[rev-vdW-DF2] boron atom adsorbed on the (101̄0) surface of ruthenium, lowest-energy site at a coverage of 1.4 B/nm²: maximum host-atom displacement = 0.11 Å, E_strain(host) = 0.18 eV